{"formula": "clean Al(111)", "case": "ordered monolayer of the alkyne C20H38 (R-C≡CH → RCC* + ½ H2, R = octadecyl), 4.84 molecules per square nanometre, with 1 in the computational cell", "xc": "r²SCAN+rVV10 on rev-vdW-DF2 geometries", "remark": "not checked against measurements; a thicker slab binds a little more weakly", "reaction energy per molecule relative to the uncoated surface and gas-phase molecules (negative = favorable) [eV]": -1.91}